When hexagonal C1 Mo1 N2 Ti2 [P-6m2] is calculated with GGA-PBEsol, the near-Fermi-level density of states (DOS, window half-width ≈ 0.4 eV) is 0.567 states/eV per atom.

When a chlorine substitutional on oxygen in tetragonal ruthenium oxide (RuO2) [P42/mnm] (on 1 of 16 sublattice sites) is calculated with GGA-PBEsol, the near-Fermi-level density of states (DOS, window half-width ≈ 0.4 eV) is 0.645 states/eV per atom.

We ran DFT-LDA on TaNbC [P3m1] (remark: doubtful: the average over energy may be far from the value at the Fermi level itself, and can even change the other way) and found that its near-Fermi-level density of states (DOS, window half-width ≈ 0.4 eV) is 0.403 states/eV per atom.

We ran GGA-PBE on a phosphorus substitutional on tin in trigonal ordered Sn0.25Ge0.75 [P3m1] (11.1% P-doped) and found that its near-Fermi-level density of states (DOS, window half-width ≈ 0.4 eV) is 0.163 states/eV per atom.

When an oxygen substitutional on nitrogen (next to 3 Nb, 2 Ta and 1 Zr) in orthorhombic N6 Nb3 Ta2 Zr1 [Amm2] (8.33% O-doped) is calculated with GGA-PBE, the near-Fermi-level density of states (DOS, window half-width ≈ 0.4 eV) is 0.255 states/eV per atom.

When an antimony substitutional on tellurium in hexagonal Se1 Te1 Zr1 [P-6m2] (12.5% Sb-doped) is calculated with rev-vdW-DF2, the near-Fermi-level density of states (DOS, window half-width ≈ 0.4 eV) is 0.598 states/eV per atom.

When a zirconium substitutional on hafnium in rhombohedral C2 Hf1 Ta1 [R-3m] (on 1 of 7 sublattice sites) is calculated with GGA-PBE, the near-Fermi-level density of states (DOS, window half-width ≈ 0.4 eV) is 0.264 states/eV per atom.

We ran r²SCAN on monoclinic Bi1 Pd3 Sb1 Se2 [C2/m] and found that its near-Fermi-level density of states (DOS, window half-width ≈ 0.4 eV) is 0.316 states/eV per atom.